First-principles data

The (110) surface plane of Fe2PtPd (Pmmm, #47) (8.7 Å thick film) was studied in vdW-DF, where its work function equals 4.81 eV.
The (110) surface plane of CoNiSi4 (I41/amd, #141) (5.7 Å thick film) was studied in DFT (PBEsol), where its work function equals 4.95 eV.
Within DFT (r2SCAN), the (100) surface of WPtPd (Imm2) (6.9 Å film) is found to have a work function of 4.90 eV.
The (100) surface plane of Cu3Al4 (C2/m, #12) (4.3 Å thick film) was studied in DFT (r2SCAN), where its work function equals 4.42 eV.